Simulation summary

- TaCo3B2 [P21/m]: DFT-r2SCAN atomic volume 9.7 Å^3/atom
- MnNbP2O6 [P-1]: r²SCAN+U+rVV10 density 4.13 g/cc, E_hull (compound itself excluded from the hull) 128 meV atom⁻¹, total DOS at the Fermi energy 0.02 per eV per atom
- Zr6MnRu3Al2O2 [R-3m], double counting: fixed, bands: r2scan, kelvin: 600: r²SCAN+DMFT at 600 K with a fixed double counting proportion of states on the magnetic ions at the poorer edge of the DMFT band gap, defined as 0 if the gap is absent or set by a broad band 0.00 %
- TaZn [P63/mmc]: DFT-r2SCAN density 12.43 g/cc, E_hull (compound itself excluded from the hull) 320 meV atom⁻¹, cohesion energy 4.54 eV atom⁻¹, total DOS at the Fermi energy 0.88 per eV per atom